Simulation summary

1. SnSi7C8 in Pm, neutral Si vacancy (VSi) (site 1 of 7), 32 atoms/cell: r2SCAN meta-GGA mean outward shift of the defect site's first shell of neighbours 0.232 Å, largest shift of a host atom 0.307 Å
2. rock-salt SrS in Fm-3m, (110) surface plane, thickness t = 4.2 Å: r2SCAN meta-GGA electron affinity 1.59 eV
3. stishovite (SiO2) in P42/mnm, O-site F (FO), 25% F substitution: DFT (PBE) mean distance from the doped site to its 3 nearest neighbours 2.296 Å
4. GaAl3O6 in R3, neutral Al vacancy (site 1 of 3), 40-atom cell: DFT (PBEsol) net spin moment of the cell 3 μB, largest spin moment on one atom 0.345 μB
5. 2H-TaS2, sheet, number of layers: 3: PBE+D3(BJ) cleavage energy 0.55 J/m²
6. SiC in P-6m2, (11-20) surface, 9.3 Å film: MEAM (force field) surface energy 3.33 J/m² [measured: SiC (hexagonal, P63mc): mean surface energy = 3 J/m²]
7. NiZn, (110) film, roughly 12 angstroms thick: DFT (PBE) (remark: doubtful) density of states within about 0.2 eV of the Fermi level 0.409 states/eV per atom
8. Ge2SnSiO8 in Immm: SevenNet-l3i5+D3(BJ) (machine-learned potential) energy of formation -1.90 eV per atom